HSE06-D3(BJ)//r2SCAN+rVV10 run on a-SiO2 slab with 4.1 surface OH per nm², reaction [C11H19O2]* + RuO4 → [C11H19O2]O2RuO2* at a full inhibitor layer of 2,2,6,6-tetramethyl-3,5-heptanedione (enol) (bound by Hthd + OH* → C11H19O2* + H2O; 1.4 per nm²), simulation cell cross-section 1.45 nm² (remark: not checked against measurements; one patch of a glass that a learned potential made; the reference layer relaxed to a lower form; the slab has a lower form) finished: apparent activation energy relative to the separated reactants = 0.13 eV, reaction barrier from the adsorbed state = 0.60 eV, reaction energy to the adsorbed products, relative to the separated reactants = -1.90 eV
RPBE//r2SCAN+rVV10 run on bare (111) face of platinum, reaction HfCp2Cl2 → C10H9Cl2Hf* + H* (by C-H scission; HfCp2Cl2 = dichlorobis(cyclopentadienyl)hafnium), simulation cell cross-section 1.07 nm² (remark: r2SCAN+rVV10 missed its lab check on barriers; a lower path may exist; its electronic state is in doubt) finished: apparent activation energy relative to the separated reactants = 1.81 eV
optB88-vdW//r2SCAN+rVV10 run on bare (111) face of copper, reaction Ru(dmbd)(CO)3 → Ru(CO)3* + dmbd* (Ru(dmbd)(CO)3 = tricarbonyl(2,3-dimethylbutadiene)ruthenium) at a full inhibitor layer of ethanol (bound by EtOH → C2H5O* + ½ H2; 4.7 per nm²), less one molecule per cell,, simulation cell cross-section 1.48 nm² (remark: not checked against measurements; from a constrained structure, not a true saddle; the inhibitors move aside, over an unknown barrier) finished: apparent activation energy relative to the separated reactants = -0.10 eV, reaction barrier from the adsorbed state = 0.73 eV
optB88-vdW//r2SCAN+rVV10 run on pristine TiN(100), reaction [C5H9O2]* + MoO2Cl2 → Cl* + [C5H9O2]MoO2Cl* at a full inhibitor layer of pivalic acid (bound by tBuCOOH → C5H9O2* + ½ H2; 3.9 per nm²), less one molecule per cell,, simulation cell cross-section 1.78 nm² (remark: not checked against measurements; a higher saddle may lie on the way; an unconfirmed saddle; other bonds change too) finished: apparent activation energy relative to the separated reactants = 1.39 eV